First-principles data

1. In-Ga-Zn oxide (amorphous, 3:2:1 metal atomic ratio), In atom (bonded to 5 O at 2.06 to 2.25 Å), defect-free, quenched sample 5: LAK on r²SCAN geometries (remark: such values missed their lab check, which had only other elements; a learned potential made the glass) ¹¹⁵In nuclear quadrupole coupling constant (C_Q) 271 MHz
2. In-Ga-Zn oxide (amorphous, 2:1:3 metal atomic ratio), O atom (neighbours Zn at 1.86 Å (which has 3 O), In at 2.15 Å (6 O), In at 2.17 Å (6 O), In at 2.31 Å (5 O); 2.54 Å from the defect) at an O vacancy (charge 0; the missing O was bonded to 2 In, 1 Ga and 1 Zn; nearest metals Ga at 1.7 Å, In at 2.1 Å, In at 2.4 Å, Zn at 2.7 Å and Zn at 2.9 Å), 1 eV broadening, energy scale calibrated to ZnO's measured peak: LAK with a full core hole on r²SCAN geometries (remark: such values missed their lab check; a learned potential made the glass; it may ionize in a larger cell) onset energy of the oxygen K-edge NEXAFS spectrum at the 0.25 Mb level 531.62 eV, center of gravity of the O K-edge absorption from 528 to 548 eV 538.57 eV, X-ray absorption peak energy Ep (O K edge, 1st of 3 peaks) 534.0 eV, position of the 2nd of 3 oxygen K-edge absorption peaks 536.8 eV, photon energy at the 3rd of 3 O K-edge absorption maxima 541.6 eV
3. C on Si's site with added H near the interface of nitrided SiO2 on 4H-SiC(11-20), 6.8 Å into the 4H-SiC from interface 1: HISS (remark: one site in one model; the passivant doesn't stay bonded at the defect; the same calculation in HSE06 missed its lab check) trap energy ET − EV for the +1/0 transition, with EV of 4H-SiC 1.69 eV, trap energy ET − EV for the 0/-1 transition, with EV of 4H-SiC 3.05 eV
4. In-Ga-Zn oxide (amorphous, 2:3:1 metal atomic ratio), O atom (bonded to 2 In and 2 Ga; 3.51 Å from the defect) at interstitial H (charge +1; as a hydroxyl; nearest metals Ga at 2.4 Å, Ga at 2.5 Å, Ga at 2.6 Å, In at 2.8 Å and Zn at 2.8 Å): HSE06 on r²SCAN geometries (remark: such values missed their lab check; a learned potential made the glass) ¹⁷O NMR quadrupolar coupling parameter C_Q 2.22 MHz
5. InGaZnO4 with an amorphous structure, Ga atom (with a share of the trapped electrons; neighbours O at 1.85, 1.88 and 1.95 Å; nearest metal Zn at 2.50 Å; 1.69 Å from the defect) at an O vacancy with one H 2.2 Å away (charge -1; as H on metal; the missing O was bonded to 1 Ga and 2 Zn; the metals nearest to the vacant site are Zn at 1.6 Å, Ga at 1.7 Å, Zn at 1.7 Å, Zn at 2.7 Å and Zn at 3.3 Å): HSE06 ΔSCF on r²SCAN geometries (remark: not checked against measurements; a learned potential made the glass; it may ionize in a larger cell; metals trap two of the electrons, and in HSE06 such forms are almost never as stable as charge +1; without the cell's charged background, about 0.2 eV higher per unit of positive charge) Ga 2p BE shift vs. mean Ga BE of the defect-free film -0.85 eV
6. reaction Al(Me-amd)Cl* → AlCl* + Me-amd* on Al/Cu-terminated θ-CuAl2(101), Me-amd: N,N'-dimethylacetamidinate: harmonic transition-state theory on r²SCAN+rVV10//rev-vdW-DF2 (remark: the same calculation in rev-vdW-DF2 missed its lab check on barriers; the surface itself rearranges; DFT didn't follow the whole path) log₁₀ of the forward rate constant kf (s⁻¹) at 200 °C 4.6, log₁₀ of the forward rate constant kf (s⁻¹) at 300 °C 5.7, log₁₀ of the forward rate constant kf (s⁻¹) at 400 °C 6.5, log10(k_rev/s⁻¹) at 300 °C, per site at unit coverages 10.2
7. gallium(III) arsenide (GaAs), nearest-neighbor O_As–H_i pair, charge +1, spin 1/2, about Cs symmetry, nucleus: Ga with 4 As at 2.45 to 2.46 Å, 3.95 Å from the atom with the most spin: r²SCAN on HSE06 geometries (remark: this charge is never the stable one; the isotropic part lacks core polarization; in a test radical the isotropic part was over 25% off the all-electron value) ⁶⁹Ga isotropic hyperfine coupling 89.0 MHz, dipolar hyperfine coupling T(⁶⁹Ga) (A∥ = A_iso + 2T) 6.02 MHz
8. a shorted capacitor of wurtzite Al0.67Sc0.33N (0001) between Ti-ended TiN(111) electrodes, 8 cation planes thick, ordered alloy with zigzag chains of the rarer cation, rock-salt TiN strained to fit the film, abrupt single-domain model, with Nb in place of the metal of the electrode's first plane at its top interface, polarized away from the top interface: HSE06 band edges on the r²SCAN+rVV10 line-up (remark: this method missed its lab check; the electrode is strained by up to 5.6%) Schottky barrier for electrons ΦBn (P away from the contact) 1.07 eV, electron Schottky barrier height with polarization pointing toward the interface 2.10 eV, hole Schottky barrier height with polarization pointing away from the interface 3.23 eV, p-type Schottky barrier with polarisation pointing towards the interface 2.20 eV
9. bixbyite In2O3 exposing an adsorbate-free (111) plane, F atom (in F5W; bonded to W; F-W 1.88 Å) of reacted WF6 (split into F5W (on In and O) and F (on In)), coverage 0.56 per nm²: r²SCAN on r²SCAN+rVV10 geometries (remark: other products may be lower; less sure, as electrons probably drifted into a level that the hole pulls down) q_Bader(F) with the core hole (hole charge included) 0.05 e, increase in the adsorbate's Bader electron population with the core hole (an overestimate of the charge transfer) 0.34
10. alpha-Al2O3 (space group R-3c), Zn on Al's site next to interstitial H, net spin 0 μB at charge 0 and 1 μB at charge -1, in a metastable form at charge 0: HSE06 (remark: one charge is never the lowest (negative U); such energies were too low in their lab check) Franck-Condon photoionization energy for electron release from charge -1 5.87 eV, vertical photoluminescence energy for hole capture at charge -1 2.25 eV
11. solid Cr2(C11H19N2)4 (C11H19N2 has SMILES CC(C)(C)c1cc(C(C)(C)C)[n-]n1), molecular crystal, space group P2/c, 4 formula units per primitive cell: rev-vdW-DF2 (remark: the crystal's bond lengths may be wrong, to judge by measurements) average length of the Cr–N bonds 2.003 Å, mean bridged chromium–chromium distance 2.433 Å, smallest intermolecular H–H separation 2.25 Å, shortest intermolecular d(C···H) 2.93 Å, smallest intermolecular C–C separation 3.59 Å
12. an O vacancy with added F near the interface of amorphous Hf0.5Zr0.5O2 on amorphous SiO2, 0.3 Å into the amorphous Hf0.5Zr0.5O2 from interface 1: HISS (remark: one site in one model; includes a wider rearrangement of the stack; its depth differs with its charge; not checked against measurements) energy gain on capture of a free F atom (positive if bound), Fermi level at the a-Hf0.5Zr0.5O2 conduction band minimum 7.01 eV
13. NaTaO3 with the perovskite structure, (111) film at 0% biaxial strain, space group Pnma, pseudocubic axes a ≤ b ≤ c: LDA (remark: the same calculation in PBEsol on the r2SCAN+rVV10 structure missed its lab check; functionals give different space groups) ion-clamped dielectric constant in the a direction 5.32, b-axis optical permittivity 5.32, ε∞ along c 5.31
14. aqueous Al(OH)2(H2O)-NHAl(OH)2(H2O) + HF2⁻ reaction (Al–N cleavage, AlN cluster model), 3 further explicit waters, etchant at 1 mol/L, a path on which the metal first binds the new group: ωB97M-V/C-PCM//B3LYP-D4 (remark: this method missed its lab check; includes the metal's uptake of water; the metal may hold too few waters; forms with a further bridge, which can be much lower, were left out) Gibbs free energy of the first transition state (Al-F bond formation) relative to the separated reactants at 25 °C 8.2 kJ mol⁻¹, relative Gibbs energy of intermediate 1 (bond intact, new group other than H2O on the metal center, 25 °C, separated reactants = 0) -45.8 kJ mol⁻¹, Gibbs energy at 25 °C of the second transition state, where the aluminum–fluorine bond forms, referenced to infinitely separated reactants -25.5 kJ mol⁻¹
15. zinc(II) oxide (ZnO), Ru_Zn center, charge 0, spin 2, about Cs symmetry, nucleus: Zn with 4 O at 1.96 to 1.98 Å, 3.13 Å from the atom with the most spin, mean of 2 alike: DD-PBE0 on HSE06 geometries (remark: the isotropic part lacks core polarization) isotropic hyperfine coupling constant of ⁶⁷Zn -0.82 MHz, axial hyperfine parameter b(⁶⁷Zn) (where A∥ = a + 2b) -0.17 MHz
16. TiN (space group Fm-3m), under a constant hydrostatic pressure of 8 GPa, in tension along [111], other stresses relaxed, stress and strain counted from the hydrostatic state: GGA-PBEsol (remark: past the first instability in r2SCAN) true tensile stress at 17.5% strain 71.2 GPa